First-principles data

When orthorhombic AlIn2As2Sb(100) in Imm2 (6.4 Å film) is calculated with WC, the VBM depth below vacuum is 4.83 eV.
When hexagonal Ga2InP3(10-10) in P6_3mc (6.8 Å film) is calculated with AM05, the VBM depth below vacuum is 4.96 eV.
We ran DFT-LDA on a sheet of tetradymite-type Sb2SeTe2 in R-3m (2 layers) and found that its VBM depth below vacuum is 5.00 eV.
When rhombohedral BiAgS2(11-20) in R-3m (8.0 Å film) is calculated with r2SCAN+rVV10, the VBM depth below vacuum is 4.83 eV.
We ran DFT-LDA on a 2D form of monoclinic BiSnSbTe4 in C2/m (1 layer) and found that its VBM depth below vacuum is 5.21 eV.
When a sheet of Mo2Te3S in Cm (2 layers) is calculated with HSE06@PBE (remark: doubtful), the VBM depth below vacuum is 4.46 eV.
We ran GGA-PBE on hexagonal Mg3SeTe2(10-10) in P6_3mc (11.7 Å film) and found that its VBM depth below vacuum is 5.67 eV.
When hexagonal GaBa3N3(0001) in P6_3/m (14.2 Å film) is calculated with GGA-PBEsol, the VBM depth below vacuum is 2.89 eV.
When orthorhombic ZnGeN2(010) (6.5 Å film) is calculated with GGA-PBE, the VBM depth below vacuum is 5.95 eV.
We ran DFT-LDA on a sheet of 2H-SnS2 in P-3m1 (4 layers) and found that its VBM depth below vacuum is 6.79 eV. Experiment gives SnS2 (P-3m1) an ionisation energy of 6.54 eV.
We ran PBE+D3(BJ) on cubic Ag2O(111) (10.9 Å film) and found that its VBM depth below vacuum is 5.03 eV.
When rhombohedral Y2TeO6(10-11) in R-3 (14.7 Å film) is calculated with HSE06@PBE, the VBM depth below vacuum is 7.33 eV.